Simulation summary

B3LYP gives Cs2SrCdAs2 (No. 115) a mean atomic volume of 38.4 Å^3/atom.
OFR2 predicts that V6MoGe (No. 200) has a mean atomic volume of 13.5 Å^3/atom.
BLYP gives RuIrO4 (I41md) a mean atomic volume of 11.2 Å^3/atom.
r2SCAN predicts that Tl3ClBr2 (No. 71) has a mean atomic volume of 36.0 Å^3/atom.
mBEEF predicts that Mg2SSe (No. 31) has a mean atomic volume of 24.3 Å^3/atom.
HSE06 gives Ag2AuGaF6 (C2/m) a mean atomic volume of 15.0 Å^3/atom.
r2SCAN predicts that RuNi4Al5 (No. 12) has a mean atomic volume of 12.1 Å^3/atom.
PBEsol gives Ru2CoNi (No. 166) a mean atomic volume of 12.0 Å^3/atom.
PBEsol gives TaW2Mo (No. 225) a mean atomic volume of 16.0 Å^3/atom.
PET-OMAD-S (machine-learned potential) gives Ba8Au2P (No. 12) a mean atomic volume of 47.2 Å^3/atom.
PET-OMat-S (machine-learned potential) gives EuZnAl3 (F222) a mean atomic volume of 20.8 Å^3/atom.
HSE06 predicts that Mg2Sc2MnS6 (No. 12) has a mean atomic volume of 19.4 Å^3/atom.
r2SCAN predicts that Ir3InAl2 (No. 123) has a mean atomic volume of 14.6 Å^3/atom.
MACE-MPA-0 (machine-learned potential) predicts that La4Zn2O (No. 139) has a mean atomic volume of 26.8 Å^3/atom.
PET-OMat-S (machine-learned potential) gives Mo8C3P (No. 89) a mean atomic volume of 12.4 Å^3/atom.
PBEsol gives Y5AgSe2S2 (C2/m) a mean atomic volume of 22.2 Å^3/atom.